Computed values

Within r2SCAN, ordered In0.5Ga0.5O in P21/m is found to have a ρ of 6.36 g/cc, an energy relative to competing phases of 38 meV atom⁻¹, a crystal binding energy relative to isolated atoms of 4.38 eV atom⁻¹ and an electronic DOS g(EF) of 0.08 per eV per atom.